SrMnGeSi in I-4m2 by r2SCAN -> magnetic moment per atom 0.0 μ_B/atom
RuOsVO6 in P42nm by r2SCAN -> rigidity modulus 108 GPa, E-modulus 286 GPa
LuNi₄As₂ in P4₂/mnm by r2SCAN -> formation energy per atom -0.6 eV/atom
lanthanum nickel carbide in Cmcm by r2SCAN -> magnetic moment per atom 0.0 μ_B/atom
NaEuTa₂O₆ in Fm-3m by r2SCAN -> rigidity modulus 102.8 GPa, E-modulus 265 GPa
SrCaLa in P-3m1 by r2SCAN -> calculated E_g 0.0 eV
cesium tetrachlorochromate(II) in I4₁md by PBE -> formation energy per atom -1.4 eV/atom
KTcO(PO4) in C2/c by r2SCAN -> average volume per atom 13 Å³ per atom